Computed values

Q: What does r2SCAN+SOC give for a neutral Ta vacancy (site 3 of 7) in Ta13Cr3 (Amm2) (32-atom cell)?
A: The electronic DOS in a window of about ±0.4 eV centered on the Fermi energy is 1.118 states/eV per atom.

Q: What does r2SCAN+D3(BJ)-ATM give for a V_Pt⁰ center (site 3 of 4) in InPt9Sn2 (P4/mmm) (24-atom simulation cell)?
A: The electronic DOS in a window of about ±0.4 eV centered on the Fermi energy is 0.483 states/eV per atom.